DFT results

hexagonal Na$_{2}$LiAsO$_{4}$ (space group P$\bar{6}$m2) was studied in SevenNet-l3i5 (machine-learned potential), where its enthalpy of formation equals -1.28 eV atom⁻¹.
Within DFT-LDA, cubic TiNbCo$_{4}$ (space group F$\bar{4}$3m) (remark: doubtful: it includes the strain energy of another functional's geometry) is found to have an enthalpy of formation of -0.33 eV atom⁻¹.
Within r2SCAN meta-GGA, tetragonal Re$_{3}$P (space group I$\bar{4}$2m) is found to have an enthalpy of formation of -0.06 eV atom⁻¹.
Within r2SCAN meta-GGA, trigonal SiC (space group P3m1) (remark: doubtful: it includes the strain energy of another functional's geometry) is found to have an enthalpy of formation of 0.48 eV atom⁻¹. Experimentally, SiC (cubic, F-43m) has a formation enthalpy of -65 kJ/mol.
Within DFT (PBE), orthorhombic Pb$_{2}$ZrSnO$_{6}$ (space group Pmm2) (remark: doubtful: it includes the strain energy of another functional's geometry) is found to have an enthalpy of formation of -1.93 eV atom⁻¹.
Within DFT-LDA, PbSnZr2O6 (space group P4/mmm) is found to have an enthalpy of formation of -2.80 eV atom⁻¹.
Within DFT (PBEsol), wurtzite SiGe (space group P63mc) is found to have an enthalpy of formation of 0.03 eV atom⁻¹.
Y2HfNbO7 (space group Cm, #8) was studied in MACE-MPA-0 (machine-learned potential), where its enthalpy of formation equals -3.33 eV atom⁻¹.
tetragonal Hf$_{2}$ZrCN$_{2}$ (space group I4mm) was studied in SCAN (remark: doubtful: it includes the strain energy of another functional's geometry), where its enthalpy of formation equals -1.74 eV atom⁻¹.
Within r2SCAN meta-GGA, cubic ScN is found to have an enthalpy of formation of -2.22 eV atom⁻¹. When ScN (Fm-3m) is measured, the formation enthalpy is -1.474 eV/atom (single crystal, 298 K).
Within DFT (PBE), rhombohedral CuAuTe$_{2}$ (space group R$\bar{3}$m) is found to have an enthalpy of formation of 0.00 eV atom⁻¹.
tetragonal BaCuNiAs$_{2}$ (space group I$\bar{4}$m2) was studied in MACE-MPA-0 (machine-learned potential), where its enthalpy of formation equals -0.56 eV atom⁻¹.
Within PET-MAD-S 1.6 (machine-learned potential), tetragonal SnCdSeTe (space group P4/mmm) is found to have an enthalpy of formation of -0.42 eV atom⁻¹.
Within DFT (PBE), C15 CaIr2 (space group Fd-3m) is found to have an enthalpy of formation of -0.45 eV atom⁻¹.
trigonal ZrSeS (space group P$\bar{3}$m1) was studied in rev-vdW-DF2, where its enthalpy of formation equals -1.36 eV atom⁻¹.
Within DFT (PBEsol), K4As3 (space group Cmcm) is found to have an enthalpy of formation of -0.49 eV atom⁻¹.
WReS2Se2 (space group P3m1) was studied in vdW-DF-cx (remark: doubtful: it includes the strain energy of another functional's geometry), where its enthalpy of formation equals -0.51 eV atom⁻¹.
cubic Cs$_{2}$SeBrF$_{6}$ (space group Fm$\bar{3}$m) was studied in PET-MAD-S 1.6 (machine-learned potential), where its enthalpy of formation equals -2.07 eV atom⁻¹.
Within MACE-MPA-0+D3(BJ) (machine-learned potential), SnSrTi2O6 (space group P4mm) (remark: doubtful: it relaxed to a cell whose proportions differ from the given one's by over 8%) is found to have an enthalpy of formation of -2.92 eV atom⁻¹.
AlBNSb (space group R3m) was studied in PET-OMat-S (machine-learned potential), where its enthalpy of formation equals -0.20 eV atom⁻¹.
orthorhombic PdNiGe$_{2}$ (space group Pmn2$_{1}$) was studied in PET-OMat-S (machine-learned potential), where its enthalpy of formation equals -0.33 eV atom⁻¹.
TiWO5 (space group Pm) was studied in DFT (PBEsol), where its enthalpy of formation equals -2.47 eV atom⁻¹.
orthorhombic GdDy$_{2}$NbO$_{7}$ (space group Cmcm) was studied in PBE+U, where its enthalpy of formation equals -3.74 eV atom⁻¹.
Within AM05, Ga3PAs2 (space group P3m1) (remark: doubtful: it includes the strain energy of another functional's geometry) is found to have an enthalpy of formation of -0.35 eV atom⁻¹.
Co3PtNi3 (space group R3m) was studied in DFT (PBEsol), where its enthalpy of formation equals 0.05 eV atom⁻¹.
tetragonal ScSnInC$_{2}$ (space group P$\bar{4}$m2) was studied in DFT (PBE), where its enthalpy of formation equals 0.74 eV atom⁻¹.
tetragonal CsLuScCAs (space group P4$_{2}$mc) was studied in DFT (PBE) (remark: doubtful: it includes the strain energy of another functional's geometry), where its enthalpy of formation equals -0.41 eV atom⁻¹.
monoclinic GeHf$_{2}$N$_{4}$ (space group Pm) was studied in PET-MAD-S 1.6 (machine-learned potential), where its enthalpy of formation equals -1.15 eV atom⁻¹.
Within DFT (PBE), trigonal InAl$_{2}$BAs$_{4}$ (space group P3m1) is found to have an enthalpy of formation of -0.09 eV atom⁻¹.
Within SevenNet-0 (machine-learned potential), hexagonal WGe$_{2}$ (space group P6$_{2}$22) is found to have an enthalpy of formation of 0.01 eV atom⁻¹.
Within DFT-LDA, monoclinic In$_{4}$PO$_{4}$Cl (space group C2/m) is found to have an enthalpy of formation of -1.19 eV atom⁻¹.
B20 RuGe was studied in DFT (PBEsol), where its enthalpy of formation equals -0.31 eV atom⁻¹.